Task: estimate the MEAM (force field) result for orthorhombic Co3Fe2Mn (Pmmm, no. 47).
Answer: bulk modulus B0 194 GPa

Task: estimate the PBE result for cubic Fe4N (Pm-3m, no. 221) (remark: doubtful).
Answer: longitudinal sound velocity vl (polycrystalline) 6.351 km/s, speed of sound (shear waves, polycrystal) 2.629 km/s and ΘD (elastic) 399.1 K

Q: What does mBJ give for monoclinic AlInNa2O12Si4 (C2, no. 5) (-1.2% biaxial strain in the (001) plane)?
A: The directionally averaged hole effective mass (harmonic mean) is 2.916 m_0.

Q: What does vdW-DF-C09 give for TiTaAl4 (Amm2) (-1% uniaxial strain along [010])?
A: The calculated band gap is 0.00 eV.